r2SCAN predicts that hexagonal Hf (P6<sub>3</sub>/mmc, No. 194) (in shear on (0001) along [2-1-10], other stresses relaxed) has a length of the most stretched Hf–Hf bond at 17.5% shear strain of 3.410 Å, a length of the most stretched Hf–Hf bond at 19.2% shear strain of 3.446 Å and a length of the most stretched Hf–Hf bond at 21% shear strain of 3.483 Å.